First-principles data

Cu3NiCa4 (#25) by PET-OMat-S (machine-learned potential) → E_form -0.15 eV/atom
In3Au3Pd4Ni2 (#156) by PET-OMat-S (machine-learned potential) → C11 190.6 GPa, C12 118.6 GPa, C13 85.08 GPa, C33 183.0 GPa, C44 13.74 GPa
β-H2CoO2 by DFT (LDA) → cell volume per atom 7.1 Å^3/atom
Co4Nb3Ge4 (#71) by hybrid DFT (HSE06) → E_form -0.20 eV/atom
C10H5ClO3 (#2) by rVV10 → calculated energy gap 2.15 eV
Ba2SnSb2 (Immm) by DFT (r2SCAN) → density ρ 5.817 g/cm3, ⟨dNN⟩ 3.289 Å, lattice parameter a 4.855 Å, b-axis lattice constant 7.282 Å, lattice parameter c 10.29 Å, average distance from the Sb site to its 9 nearest neighbors 3.465 Å
ordered Rh5Sn0.5Ge2.5 (#6) by PET-OMAD-S (machine-learned potential) → bulk modulus 186 GPa
Au3RuLa4 (#25) by PBEsol+DMFT → largest long-lived d-shell local moment in the paramagnetic state 0.100 μ_B, maximum short-time (τ = 0) d-shell moment 1.478 μ_B, quasiparticle mass renormalisation 1.029